First-principles data

Pt₂GeP₂S (space group #7)
functional: hybrid DFT (HSE06)
calculated smallest valence-to-conduction band separation at the same k-point: 2.04 eV
crystal density: 9.57 g cm⁻³
decomposition energy (negative if stable): 15 meV/atom

W₃ZrO₈ (space group #156)
functional: r²SCAN+U
calculated energy band gap: 1.47 eV

Ti₄SbN₄ (space group #139)
functional: DFT (r2SCAN)
ΔH_f: -1.63 eV atom⁻¹

CsTi4Ge2Si2Te4 (space group Cmmm)
functional: DFT (r2SCAN)
shear elastic modulus: 28 GPa
E: 68 GPa

Al₃Ag₂Pr (space group #191)
functional: DFT (r2SCAN)
electron-phonon resistivity at 300 K: 18.6 μΩ·cm

SiSF₈ (space group #81), (102) surface plane
functional: r²SCAN+rVV10
surface energy: 0.07 J m⁻²

VTiPb₂O₆ (space group #99), double counting: following, bands: r2scan, kelvin: 600, wavelength: 633
functional: r²SCAN+DMFT at 600 K with no U on the anions, paramagnetic, at long wavelengths
long-wavelength index of refraction from dynamical mean-field theory: 2.56

Sr₃Ge₂P₂ (space group #11)
functional: r²SCAN+rVV10
maximum plasma frequency: 3.32 eV
plasma frequency ratio (largest/intermediate): 6.9

CaZn2In2 (space group I4/mmm)
functional: DFT (r2SCAN)
ΔH_f: -0.34 eV atom⁻¹

Cu2MoO4 (space group I-4), temperature: 900, bands: hse06, doping: 19
functional: Boltzmann transport at a constant relaxation time (r²SCAN's bands fitted to HSE06's, with spin-orbit coupling)
S (p = 10¹⁹ cm⁻³, T = 900 K, constant τ): 633 μV/K
hole inertial (conductivity) effective mass at 900 K for p = 10¹⁹ cm⁻³: 6.51 m₀
complexity factor at 900 K under 10¹⁹ cm⁻³ hole doping: 0.6
(S²σ)_max for hole doping (CRTA, τ = 10 fs, T = 900 K): 22.5 μW/(cm K²)
doping-optimized p-type power factor along the most favorable axis at 900 K for a 10 fs scattering time: 23.3 μW/(cm K²)
thermoelectric power factor (PF) anisotropy ratio, best/worst axis, with hole doping optimised for the best axis (T = 900 K): 1.1

zinc-blende magnesium selenide (space group #216)
functional: hybrid DFT (HSE06)
calculated energy band gap: 3.67 eV
experiment: band gap = 4.05 eV (zinc blende, 300 K)

W₂Pb₃O₉ (space group #166)
functional: r²SCANh
calculated smallest valence-to-conduction band separation at the same k-point: 3.74 eV
calculated band gap including spin-orbit coupling: 3.55 eV
crystal density: 10.28 g cm⁻³
decomposition energy (negative if stable): 67 meV/atom